First-principles data

MnAsS4 (C2/m)
functional: HSE06
theoretical band-gap energy: 0.00 eV

C12H14AgN7O3 (C2/c)
functional: r2SCAN+rVV10
theoretical band-gap energy: 2.19 eV